Calculated properties

formula  space group  system  theory  remark  result
zinc-blende InP  F-43m  vacancy of In, charge -2, spin 1/2, about C3v symmetry, nucleus: P with 4 In at 2.56 to 2.58 Å, 4.08 Å from the atom with the most spin, mean of 3 alike  HSE06  the isotropic part lacks core polarization  eigenvalue of A(³¹P) closest to zero 20.1 MHz; ³¹P hyperfine parameter A_yy (principal value of intermediate magnitude) 20.7 MHz; ³¹P A-tensor principal component of greatest magnitude 64.4 MHz
outward diffusion of N at the Si-terminated IrSi(011) surface  -  axes b < a < c, 1.3 N atoms/nm², from its most stable site 2.15 to 4.3 Å deep to that up to 2.15 Å deep  BEEF-vdW + harmonic transition-state theory on rescaled rev-vdW-DF2 geometries and vibrations  not checked against measurements; a whole plane shifted sideways, so it may depend on the slab's size  log₁₀[k(200 °C)/s⁻¹] 0.1; log₁₀[k(300 °C)/s⁻¹] 2.3; log₁₀[k(400 °C)/s⁻¹] 3.9
bcc Mo(110) / Mo-terminated A15 Mo3Si(001) junction  -  listed bottom to top, common cell with 20:6 surface unit cells, peak strain 2%, successive crystals' close-packed directions rotated 10°  LAK + Landauer transport  the same calculation in r2SCAN missed its lab check on sharp joins of pure metals; an idealized interface; may not be converged  Sharvin-corrected specific resistance 1.47 fΩ m²; 1 − T̄ for electrons incident from the lower Mo (T̄ = mean transmission probability) 64.2 %; average reflection probability of electrons arriving from the overlying Mo3Si 51.5 %; conductance per area from the Landauer formula 0.3932 ×10¹⁵ S/m²
bare Mo(110) versus β-Si3N4(0001) with 6.0 OH and 6.0 NH per nm²  -  initial uptake of bis(cyclopentadienyl)dihydridomolybdenum with no inhibitor, precursor partial pressure 10 Pa  transition-state theory on optB88-vdW//r2SCAN+rVV10 (no better than guessing on published processes)  r2SCAN+rVV10 missed its lab check on sticking probabilities; first steps on ideal surfaces, not a film's selectivity; the slab has a lower form; this approach missed its lab check on selectivity; uptake on Mo(110) may be too high  decimal log of the ratio of uptake rates on Mo(110) and on OH-terminated Si3N4 at 150 °C 11.3; decimal log of the ratio of uptake rates on Mo(110) and on OH-terminated Si3N4 at 250 °C 9.9; decimal log of the ratio of uptake rates on Mo(110) and on OH-terminated Si3N4 at 350 °C 8.9